DFT results

Calculations on Mn diffusion by exchange with a vacancy in ZrN [Fm-3m] (replacing nitrogen, with a nitrogen-site vacancy as its partner) with PBEsol on r2SCAN geometries (remark: not checked against measurements) yield an impurity–vacancy binding energy (positive if attractive) of 0.05 eV.
Calculations on Ni diffusion by exchange with a vacancy in RuAl [Pm-3m] (replacing aluminum, with an aluminum-site vacancy as its partner) with PBEsol on r2SCAN geometries (remark: not checked against measurements; a lower, disordered structure isn't counted; the vacancy wasn't relaxed in its final electronic state) yield an impurity–vacancy binding energy (positive if attractive) of 0.18 eV.
With RPBE on r2SCAN geometries, we obtain for Cu diffusion by exchange with a vacancy in TiN [Fm-3m] (replacing nitrogen, with a nitrogen-site vacancy as its partner) (remark: not checked against measurements) an impurity–vacancy binding energy (positive if attractive) of 0.02 eV.
With RPBE on r2SCAN geometries, we obtain for Sn diffusion by exchange with a vacancy in WSi2 [I4/mmm] (replacing silicon, with a silicon-site vacancy as its partner) (remark: not checked against measurements; may not be converged with the cell's size) an impurity–vacancy binding energy (positive if attractive) of 0.50 eV.
With DFT (r2SCAN), we obtain for Si diffusion by exchange with a vacancy in TaN [P-6m2] (replacing nitrogen, with a nitrogen-site vacancy as its partner) (remark: not checked against measurements; may not be converged with the cell's size) an impurity–vacancy binding energy (positive if attractive) of 0.60 eV.
With PBEsol on r2SCAN geometries, we obtain for Ti diffusion by exchange with a vacancy in NiAl [Pm-3m] (replacing nickel, with a nickel-site vacancy as its partner) (remark: not checked against measurements) an impurity–vacancy binding energy (positive if attractive) of 0.18 eV.
Calculations on Cu diffusion by exchange with a vacancy in NiSi [Pnma] (substitutional on the Si site, paired with a Si vacancy, b < a < c setting) with DFT (r2SCAN) (remark: not checked against measurements) yield an impurity–vacancy binding energy (positive if attractive) of -0.20 eV.
Calculations on Li migration by the vacancy mechanism in CuAl2 [I4/mcm] (on Al's site, paired with a vacancy of Al) with DFT (r2SCAN) (remark: not checked against measurements) yield an impurity–vacancy binding energy (positive if attractive) of 0.50 eV.
With DFT (r2SCAN), we obtain for Ag migration by the vacancy mechanism in TaC [Fm-3m] (on Ta's site, paired with a vacancy of Ta) (remark: not checked against measurements) an impurity–vacancy binding energy (positive if attractive) of -0.11 eV.
Calculations on Al diffusion by exchange with a vacancy in NbC [Fm-3m] (replacing carbon, with a carbon-site vacancy as its partner) with PBEsol on r2SCAN geometries (remark: not checked against measurements; the ideal crystal is unstable in this method) yield an impurity–vacancy binding energy (positive if attractive) of -0.09 eV.
Calculations on Co migration by the vacancy mechanism in HfN [Fm-3m] (on N's site, paired with a vacancy of N) with optB86b-vdW on r2SCAN geometries (remark: not checked against measurements) yield an impurity–vacancy binding energy (positive if attractive) of 0.08 eV.
With RPBE on r2SCAN geometries, we obtain for Si diffusion by exchange with a vacancy in TiC [Fm-3m] (replacing titanium, with a titanium-site vacancy as its partner) (remark: not checked against measurements) an impurity–vacancy binding energy (positive if attractive) of 0.83 eV.